* CH2 on Cl/Ru(0001) at an Cl precoverage of 5.9 atoms/nm², lateral cell area: 1.02 nm²: rev-vdW-DF2 shortest C–Ru bond length between adsorbate and surface 2.05 Å, shortest H–Ru bond length between adsorbate and surface 1.79 Å, largest C-H bond length inside the adsorbate 1.23 Å
* adsorbed cyclic CCHCHCHCHCH on the RuAl(110) surface exposing both Al and Ru: rev-vdW-DF2 shortest C–Ru bond length between adsorbate and surface 2.11 Å, shortest C–Al bond length between adsorbate and surface 2.14 Å, shortest H–Ru bond length between adsorbate and surface 1.98 Å, d_max(C-C) within the adsorbate 1.49 Å, C–H bond length in the adsorbate 1.14 Å